First-principles data

Al-for-Si substitution in the near-interface region of SiO$_{2}$ on polar-oriented 4H-SiC, depth 5.9 Å in the 4H-SiC, SiO$_{2}$ on Si-face (0001), interface 1 / TASK (remark: one site in one model; shallow levels aren't counted) / stable charge state at the VBM of 4H-SiC: 0.00 e / stable defect charge in the n-type limit (E$_{F}$ = E$_{CBM}$) of 4H-SiC: -1 e